Calculated properties

With r2SCAN+rVV10, we obtain for orthorhombic AgC4As3 [Ima2, orthorhombic] a reflectance at 589 nm of 41.25 %, a refractive index at 589 nm of 3.039, an extinction coefficient at 589 nm of 2.092, a refractive index at 193 nm of 1.608 and an extinction coefficient at 193 nm of 1.556. Calculations on TaW2B4 [Immm] (+2.25% shear strain between [100] and [010]) with DFT (PBEsol) (remark: doubtful: the differences between the cells may be largely numerical noise or rounding) yield a reflectance at 589 nm of 68.19 %, a refractive index at 589 nm of 2.719, an extinction coefficient at 589 nm of 4.512, a refractive index at 193 nm of 2.190 and an extinction coefficient at 193 nm of 2.298.